MACE-MPA-0 (machine-learned potential) gives FePdSi2 (space group P21) an E_form of -0.42 eV atom⁻¹.